ZnMg3O4 (C2/c, no. 15), substitutional indium on the magnesium site (In_Mg) (site 2 of 2), 1 in 12 by HSE06 hybrid DFT -> calculated largest energy gap near the Fermi level 3.897 eV, calculated E_LUMO − E_HOMO 0.000 eV
Sn3Sr9O2 (P-3m1, no. 164) by B3LYP -> calculated largest energy gap near the Fermi level 0.825 eV, calculated E_LUMO − E_HOMO 0.825 eV
HgSbTeI (Cm, no. 8), substitutional gallium on the mercury site (Ga_Hg), 1 in 6 by r2SCAN-L -> calculated largest energy gap near the Fermi level 0.299 eV, calculated E_LUMO − E_HOMO 0.000 eV
AuNaCs2F6 (I4/mmm, no. 139) by HSE06 hybrid DFT -> calculated largest energy gap near the Fermi level 3.199 eV, calculated E_LUMO − E_HOMO 3.078 eV